Calculated properties

## adsorbed H<sub>2</sub>S on a fluorinated monoclinic HfO<sub>2</sub> (-111) surface carrying 18.3 F atoms per nm², adsorbed as the whole molecule, 0.76 per square nanometre
r2SCAN+rVV10 results
remark: not checked against measurements; the surface is metastable, as it has a lower form; a bond of the surface opens
adsorption energy (negative if bound): -0.66 eV

## Cl<sub>2</sub> on amorphous Al<sub>2</sub>O<sub>3</sub> with 7.2 OH/nm², adsorbed as the whole molecule, 0.90 per square nanometre
ωB97M-V//r2SCAN+rVV10 results
remark: not checked against measurements; one small patch, and a learned potential made the glass; the surface is metastable, as it has a lower form
adsorption energy (negative if bound): -0.43 eV

## SiF4 adsorbed on Si-terminated ZrSi2(021) (axes c < a < b)
r2SCAN+rVV10//rev-vdW-DF2 results
remark: the same calculation in rev-vdW-DF2 missed its lab check
adsorption energy (negative if bound): -0.25 eV
formation energy (against HF(g), SiH4(g) and H2(g)): -5.78 eV

## ZrCl<sub>4</sub> adsorbed at the bare (010) face of β-Ga<sub>2</sub>O<sub>3</sub>, adsorbed as the whole molecule, 0.73 per square nanometre
rev-vdW-DF2//r2SCAN+rVV10 results
remark: not checked against measurements; the surface is metastable, as it has a lower form; at best metastable, as a reacted form is lower in r2SCAN+rVV10; a bond of the surface opens
adsorption energy (negative if bound): -3.36 eV

## GaEt3 adsorbed on Si(100)-(2×1), with one Cl on each dimer atom, adsorbed as the whole molecule, 0.85 per square nanometre
HSE06-D3//r2SCAN+rVV10 results
remark: not checked against measurements; at best metastable, as a reacted form is lower in r2SCAN+rVV10
adsorption energy (negative if bound): -0.58 eV

## CO2 adsorbed on dried amorphous SiO2, with strained, exposed Si and 1.4 free OH per nm², coverage 0.69 per nm², intact
HSE06-D3//r2SCAN+rVV10 results
remark: the same calculation in r2SCAN+rVV10 missed its lab check; one small patch, and a learned potential made the glass; the surface is metastable, as it has a lower form; at best metastable, as a reacted form is lower in r2SCAN+rVV10
adsorption energy (negative if bound): -0.34 eV

## BuSH adsorbed on bare Ru(0001), adsorbed as the whole molecule, 0.99 per square nanometre
r2SCAN+rVV10 results
remark: this method missed its lab check; at best metastable, as a reacted form is lower in r2SCAN+rVV10
adsorption energy (negative if bound): -2.09 eV

## SiH3(NMe2) adsorbed on bare Ta(110), coverage 0.81 per nm², intact
r2SCAN+rVV10 results
remark: this method missed its lab check; at best metastable, as a reacted form is lower in r2SCAN+rVV10
adsorption energy (negative if bound): -3.20 eV

## BuSH adsorbed on bare Cu2O(111), adsorbed as the whole molecule, 0.81 per square nanometre
rev-vdW-DF2//r2SCAN+rVV10 results
remark: not checked against measurements
adsorption energy (negative if bound): -1.59 eV

## adsorbed HCOOH on Mo(110) with preadsorbed O at 10.7 atoms/nm², simulation cell of 1.12 nm² in the surface plane
r2SCAN+rVV10//rev-vdW-DF2 results
remark: the same calculation in rev-vdW-DF2 missed its lab check on clean surfaces; the layer rearranges into a lower form than its reference
adsorption energy (negative if bound): -1.35 eV
change in adsorption energy from the clean surface (positive if weaker): 0.58 eV

## BF3 adsorbed on bare rutile TiO2(110), coverage 0.87 per nm², intact
r2SCAN+rVV10 results
remark: not checked against measurements; depends on the slab's thickness; at best metastable, as a reacted form is lower in r2SCAN+rVV10
adsorption energy (negative if bound): -1.15 eV

## acetylacetone (enol) adsorbed on θ-TaN(0001), with a full layer of NH in the places of the next N, adsorbed as the whole molecule, 1.12 per square nanometre
rev-vdW-DF2 results
remark: not checked against measurements; an idealized termination
adsorption energy (negative if bound): -0.53 eV

## N/a-InGaZnO<sub>4</sub> (bare surface), surface coverage 0.86 /nm²
ωB97M-V//r2SCAN+rVV10 results
remark: not checked against measurements; one small patch, and a learned potential made the glass; a bond of the surface opens
adsorption energy (negative if bound): -2.22 eV
adsorption energy (against half a free N2 molecule): 2.79 eV

## surface-bound SiCl<sub>2</sub> on silicon-terminated CoSi<sub>2</sub>(111)
r2SCAN+rVV10//rev-vdW-DF2 results
remark: the same calculation in rev-vdW-DF2 missed its lab check
adsorption energy (negative if bound): -2.75 eV
formation energy (against HCl(g), SiH4(g) and H2(g)): -2.66 eV

## Ti(NMe2)4 adsorbed on Si0.5Ge0.5(100)-(2×1), with one H on each dimer atom, adsorbed as the whole molecule, 0.82 per square nanometre
r2SCAN+rVV10 results
remark: not checked against measurements; one random arrangement of the alloy
adsorption energy (negative if bound): -0.65 eV

## HF adsorbed on Ge(100)-(2×1), with one Cl on each dimer atom, coverage 0.78 per nm², intact
ωB97M-V//r2SCAN+rVV10 results
remark: not checked against measurements
adsorption energy (negative if bound): -0.44 eV

## TiN(100) slab, N/Ti-terminated, with adsorbed atomic F
r2SCAN+rVV10//rev-vdW-DF2 results
remark: the same calculation in rev-vdW-DF2 missed its lab check
adsorption energy (negative if bound): -5.54 eV
formation energy (against HF(g) and H2(g)): -1.87 eV

## H<sub>2</sub>/PtSi(011), Si-terminated, axes b < a < c
r2SCAN+rVV10//rev-vdW-DF2 results
remark: the same calculation in rev-vdW-DF2 missed its lab check
adsorption energy (negative if bound): -0.05 eV

## H<sub>2</sub> adsorbed on the mixed aluminum/nickel-terminated (110) face of NiAl already covered with 8.5 CH<sub>3</sub> species per square nanometer, simulation cell of 0.94 nm² in the surface plane
RPBE//rev-vdW-DF2 results
remark: the same calculation in rev-vdW-DF2 missed its lab check on clean surfaces
adsorption energy (negative if bound): 0.01 eV
change in adsorption energy from the clean surface (positive if weaker): 0.00 eV

## CH<sub>3</sub>/Ir(211) adsorption system
rev-vdW-DF2 results
remark: this method missed its lab check
adsorption energy (negative if bound): -2.71 eV
formation energy (against CH4(g) and H2(g)): -0.25 eV

## RuCpEt(CO)2 adsorbed on bare Co(0001), coverage 0.68 per nm², intact
rev-vdW-DF2 results
remark: the same calculation in r2SCAN+rVV10 missed its lab check
adsorption energy (negative if bound): -2.09 eV

## Co(CH2CHCH2)(CO)3 adsorbed on Co/Si-terminated CoSi(100)
r2SCAN+rVV10//rev-vdW-DF2 results
remark: the same calculation in rev-vdW-DF2 missed its lab check; the energy of spin polarization is rev-vdW-DF2's; some starts fell apart, so it may be short-lived; the slab's lower magnetic state isn't used
adsorption energy (negative if bound): -2.34 eV
formation energy (against Co(s), CH4(g), H2O(g) and H2(g)): 8.08 eV

## SiI<sub>3</sub>N(CH<sub>3</sub>)<sub>2</sub>/MoSi<sub>2</sub>(10-11) (hexagonal phase, Si termination)
r2SCAN+rVV10//rev-vdW-DF2 results
remark: the same calculation in rev-vdW-DF2 missed its lab check
adsorption energy (negative if bound): -0.86 eV
formation energy (against CH4(g), NH3(g), SiH4(g), HI(g) and H2(g)): -1.39 eV

## Si3H8 adsorbed on Si-terminated TaSi2(10-12) precovered with 9.2 Cl per nm², 1.53 nm² cell
optB88-vdW//rev-vdW-DF2 results
remark: the same calculation in rev-vdW-DF2 missed its lab check on clean surfaces; the surface itself rearranges; it may split as it lands; may include a further rebuilding of the surface; the layer is metastable
adsorption energy (negative if bound): -0.54 eV

## atomic N adsorbed on bare bixbyite In2O3(111), surface coverage 0.56 /nm²
r2SCAN+rVV10 results
remark: not checked against measurements; the gap nearly closes, so it's sensitive to the cell and method; a bond of the surface opens
adsorption energy (negative if bound): -2.14 eV
adsorption energy (against half a free N2 molecule): 2.65 eV

## Si<sub>2</sub>Cl<sub>6</sub> on freestanding 1L-MoS<sub>2</sub>, adsorbed as the whole molecule, 0.72 per square nanometre
r2SCAN+rVV10 results
remark: not checked against measurements
adsorption energy (negative if bound): -0.47 eV

## adsorbed GeH<sub>4</sub> on β-Si<sub>3</sub>N<sub>4</sub>(0001) with surface densities of 6.0 nm⁻² NH<sub>2</sub> and 6.0 nm⁻² NH, adsorbed as the whole molecule, 0.67 per square nanometre
HSE06-D3//r2SCAN+rVV10 results
remark: not checked against measurements
adsorption energy (negative if bound): -0.29 eV

## H<sub>2</sub> adsorbed on hydroxylated rutile SnO<sub>2</sub>(110), with 4.7 terminal OH and 4.7 bridging OH per nm², adsorbed as the whole molecule, 0.78 per square nanometre
RPBE-D3//r2SCAN+rVV10 results
remark: not checked against measurements; depends on the slab's thickness
adsorption energy (negative if bound): -0.08 eV

## enol tautomer of acetylacetone on pristine GaN(10-10), adsorbed as the whole molecule, 1.01 per square nanometre
HSE06-D3//r2SCAN+rVV10 results
remark: not checked against measurements; at best metastable, as a reacted form is lower in r2SCAN+rVV10
adsorption energy (negative if bound): -2.69 eV

## Si<sub>2</sub>H<sub>6</sub> adsorbed on the Rh(111) surface with 1.3 preadsorbed acetylacetonate ligands per nm², 1.57 nm² cell, acac: acetylacetonate
r2SCAN+rVV10//rev-vdW-DF2 results
remark: the same calculation in rev-vdW-DF2 missed its lab check on clean surfaces; an adsorbed state may be short-lived; only a state on top of the layer, and a chemisorbed one may have been missed; it may split as it lands; the slab's lower magnetic state isn't used
adsorption energy (negative if bound): -0.27 eV

## Al(N(CH<sub>3</sub>)<sub>2</sub>)2Br surface species on the Al-terminated (110) facet of Al<sub>3</sub>Ta
r2SCAN+rVV10//rev-vdW-DF2 results
remark: the same calculation in rev-vdW-DF2 missed its lab check
adsorption energy (negative if bound): -3.35 eV
formation energy (against Al(s), HBr(g), CH4(g), NH3(g) and H2(g)): -0.71 eV

## TiCl<sub>4</sub>/H-diamond(111) adsorption system (one H per top C atom), adsorbed as the whole molecule, 1.14 per square nanometre
rev-vdW-DF2//r2SCAN+rVV10 results
remark: not checked against measurements; the gap nearly closes, so it's sensitive to the cell and method
adsorption energy (negative if bound): -0.37 eV